Computed values

tetragonal Y$_{5}$PdTe$_{4}$ in I4/m was studied in DFT-r2SCAN, where its width of the energy window where the principal components of Re ε differ in sign equals 0.00 eV, its chroma C* equals 2, its L* value equals 60, its a* (+ red, − green) equals 2, its b* equals 0.00 and its minimum plasma energy over polarizations equals 1.57 eV.

Within DFT-r2SCAN, TiCoP in Pnma is found to have a width of the energy window where the principal components of Re ε differ in sign of 0.00 eV, a chroma C* of 2, a L* value of 77, an a* (+ red, − green) of 2, a b* of -1 and a total solar absorptance of a smooth, flat surface of 44 %.

MnP-type RhSb was studied in r²SCAN+rVV10, where its width of the energy window where the principal components of Re ε differ in sign equals 0.00 eV, its chroma C* equals 7, its L* value equals 76, its a* (+ red, − green) equals -1, its b* equals 7 and its minimum plasma energy over polarizations equals 3.42 eV.

Within DFT-r2SCAN, orthorhombic CaSn$_{2}$ in Cmcm is found to have a width of the energy window where the principal components of Re ε differ in sign of 0.00 eV, a chroma C* of 10, a L* value of 87, an a* (+ red, − green) of 3, a b* of 9 and a minimum plasma energy over polarizations of 5.00 eV.

rhombohedral Ni$_{4}$Ga$_{3}$Si in R3 was studied in DFT-r2SCAN, where its width of the energy window where the principal components of Re ε differ in sign equals 0.00 eV, its chroma C* equals 4, its L* value equals 78, its a* (+ red, − green) equals 0.00, its b* equals 4 and its minimum plasma energy over polarizations equals 4.15 eV.

Within DFT-r2SCAN, PtAlSi in Pnma is found to have a width of the energy window where the principal components of Re ε differ in sign of 0.00 eV, a chroma C* of 0.00, a L* value of 73, an a* (+ red, − green) of 0.00, a b* of 0.00 and a minimum plasma energy over polarizations of 5.40 eV.

ThTe in Fm-3m was studied in r²SCAN+rVV10, where its width of the energy window where the principal components of Re ε differ in sign equals 0.00 eV, its chroma C* equals 17, its L* value equals 69, its a* (+ red, − green) equals 16, its b* equals 6 and its minimum plasma energy over polarizations equals 5.30 eV.

Within DFT-r2SCAN, orthorhombic YVB$_{4}$ in Cmmm is found to have a width of the energy window where the principal components of Re ε differ in sign of 0.00 eV, a chroma C* of 1, a L* value of 73, an a* (+ red, − green) of 1, a b* of 1 and a minimum plasma energy over polarizations of 2.16 eV.

Pt3Al4 in P4/mmm was studied in DFT-r2SCAN, where its width of the energy window where the principal components of Re ε differ in sign equals 0.00 eV, its chroma C* equals 16, its L* value equals 80, its a* (+ red, − green) equals 5, its b* equals 15 and its minimum plasma energy over polarizations equals 6.48 eV.

Within DFT-r2SCAN, YCu2Sn2 in P4/nmm is found to have a width of the energy window where the principal components of Re ε differ in sign of 0.00 eV, a chroma C* of 3, a L* value of 80, an a* (+ red, − green) of -3, a b* of 1 and a minimum plasma energy over polarizations of 4.09 eV.

Within DFT-r2SCAN, orthorhombic NaRh$_{2}$P$_{2}$ in Amm2 is found to have a width of the energy window where the principal components of Re ε differ in sign of 0.21 eV, a chroma C* of 10, a L* value of 69, an a* (+ red, − green) of -3, a b* of -10 and a minimum plasma energy over polarizations of 1.00 eV.

trigonal Mg$_{4}$Cd$_{2}$In$_{2}$Te in P-3m1 was studied in DFT-r2SCAN, where its width of the energy window where the principal components of Re ε differ in sign equals 0.00 eV, its chroma C* equals 1, its L* value equals 93, its a* (+ red, − green) equals -1, its b* equals 1 and its minimum plasma energy over polarizations equals 3.24 eV.

LiZrCu4 in F-43m was studied in DFT-r2SCAN, where its width of the energy window where the principal components of Re ε differ in sign equals 0.00 eV, its chroma C* equals 11, its L* value equals 79, its a* (+ red, − green) equals 6, its b* equals 9 and its minimum plasma energy over polarizations equals 4.05 eV.

Within DFT-r2SCAN, orthorhombic TaRhP in Pnma is found to have a width of the energy window where the principal components of Re ε differ in sign of 0.00 eV, a chroma C* of 3, a L* value of 77, an a* (+ red, − green) of 1, a b* of 2 and a minimum plasma energy over polarizations of 3.07 eV.

cubic LiPt$_{4}$Ga$_{8}$ in Pm-3m was studied in DFT-r2SCAN, where its width of the energy window where the principal components of Re ε differ in sign equals 0.00 eV, its chroma C* equals 32, its L* value equals 85, its a* (+ red, − green) equals 2, its b* equals 32 and its minimum plasma energy over polarizations equals 7.90 eV.

trigonal CaMg$_{7}$B$_{2}$ in P3m1 was studied in DFT-r2SCAN, where its width of the energy window where the principal components of Re ε differ in sign equals 0.00 eV, its chroma C* equals 2, its L* value equals 94, its a* (+ red, − green) equals 0.00, its b* equals 2 and its minimum plasma energy over polarizations equals 3.17 eV.

Within r²SCAN+rVV10, orthorhombic ScHfTe$_{4}$I in Pmm2 is found to have a width of the energy window where the principal components of Re ε differ in sign of 0.00 eV, a chroma C* of 4, a L* value of 63, an a* (+ red, − green) of 1, a b* of -3 and a total solar absorptance of a smooth, flat surface of 65 %.

tetragonal ZrRhCu$_{2}$ in I4/mmm was studied in DFT-r2SCAN, where its width of the energy window where the principal components of Re ε differ in sign equals 0.00 eV, its chroma C* equals 4, its L* value equals 78, its a* (+ red, − green) equals -2, its b* equals -3 and its minimum plasma energy over polarizations equals 3.82 eV.

Within DFT-r2SCAN, cubic MgPt in P2$_{1}$3 is found to have a width of the energy window where the principal components of Re ε differ in sign of 0.00 eV, a chroma C* of 4, a L* value of 82, an a* (+ red, − green) of 1, a b* of 4 and a minimum plasma energy over polarizations of 5.07 eV.

Within r²SCAN+rVV10, trigonal Tl$_{2}$TiS$_{2}$ in P-3m1 is found to have a width of the energy window where the principal components of Re ε differ in sign of 0.00 eV, a chroma C* of 6, a L* value of 73, an a* (+ red, − green) of 2, a b* of 5 and a minimum plasma energy over polarizations of 3.15 eV.

Within DFT-r2SCAN, NaTiNi2 in Fm-3m is found to have a width of the energy window where the principal components of Re ε differ in sign of 0.00 eV, a chroma C* of 7, a L* value of 76, an a* (+ red, − green) of 0.00, a b* of -7 and a minimum plasma energy over polarizations of 5.34 eV.

Within DFT-r2SCAN, tetragonal Nb$_{2}$Pd in I4/mmm is found to have a width of the energy window where the principal components of Re ε differ in sign of 0.00 eV, a chroma C* of 2, a L* value of 82, an a* (+ red, − green) of 0.00, a b* of 2 and a minimum plasma energy over polarizations of 4.70 eV.

tetragonal Na$_{3}$Pt$_{2}$B in P4/mbm was studied in DFT-r2SCAN, where its width of the energy window where the principal components of Re ε differ in sign equals 0.21 eV, its chroma C* equals 18, its L* value equals 65, its a* (+ red, − green) equals -3, its b* equals 18 and its minimum plasma energy over polarizations equals 2.77 eV.

Within DFT-r2SCAN, TiAl3-type Pd3In in I4/mmm is found to have a width of the energy window where the principal components of Re ε differ in sign of 0.00 eV, a chroma C* of 5, a L* value of 83, an a* (+ red, − green) of -1, a b* of 5 and a minimum plasma energy over polarizations of 5.59 eV.